{"formula": "ZnRh2Cr", "sg": "#225", "xc": "r²SCAN", "d ln μ/d ln V of the magnetic moment μ": 1.34, "bulk modulus [GPa]": 198}
{"formula": "PbInO5As", "sg": "#15", "xc": "r2SCAN shifted to the HSE06 gap", "n (λ = 589 nm, E at 6° to a)": 2.00, "refractive index at 589 nm approximately along c*": 2.02, "refractive index along the b axis at 589 nm": 2.06}
{"formula": "MgCdZn2O4", "sg": "I-42m", "xc": "r²SCAN", "pressure coefficient of the band gap dE_g/dP [meV/GPa]": 9.0, "calculated volume deformation potential of the band gap aV [eV]": -1.18, "calculated direct band gap deformation potential ∂Eg,dir/∂ln V [eV]": -1.18, "bulk modulus [GPa]": 131}
{"formula": "Rh5FeMn4", "sg": "#123", "xc": "r²SCAN", "interband part of Im ε(ω) at a photon energy of 3 eV": 15, "interband part of Im ε(ω) at a photon energy of 5 eV": 8.7}
{"formula": "OsRb2O2F4", "sg": "#12", "xc": "r²SCAN", "calculated smallest direct gap [eV]": 1.65, "calculated band gap in the presence of spin-orbit coupling [eV]": 1.64}
{"formula": "LiSrAlF6", "sg": "P21/c", "xc": "r²SCAN", "ΔE_hull [meV atom⁻¹]": 10, "cohesive energy [eV atom⁻¹]": 5.22, "ρ [g/cc]": 3.65, "experimental value": "LiSrAlF6 (trigonal, P-31c): density = 3.45 g/cm³ (300 K)"}
{"formula": "La2Rh4Sb3", "sg": "Cmce", "xc": "r²SCAN", "volume-specific absorption cross-section σ_abs/V of a small sphere in H₂O (400–700 nm) [μm²/μm³]": 14, "volume-specific absorption cross-section σ_abs/V of a small sphere in H₂O (700–1350 nm) [μm²/μm³]": 5.6}
{"formula": "Zn2Ni5Sb", "sg": "#139", "xc": "r²SCAN", "electronic DOS at the Fermi energy [per eV per atom]": 0.52}